First-principles data

optB86b-vdW on r2SCAN geometries gives the point defect Al_{Si} in nickel monosilicide (NiSi) in Pnma (remark: not checked against measurements) an E_sol(Al), μ_Al = E_bulk(Al), μ_Si = E_bulk(Si) of -0.18 eV. r2SCAN meta-GGA gives an O atom (bonded to 4 Zn; 3.54 Å from the defect) at an O vacancy (charge 0; the missing O was bonded to 2 Ga and 1 Zn; nearest metals Ga at 1.4 Å, Ga at 1.6 Å, Zn at 1.7 Å, Ga at 3.1 Å and Ga at 3.5 Å) in amorphous InGaZnO_x (In/Ga/Zn molar ratio 1/1/4) (remark: such values missed their lab check; a learned potential made the glass) a NQCC C_Q for ¹⁷O of -2.85 MHz and an electric-field-gradient (EFG) asymmetry η of 0.87.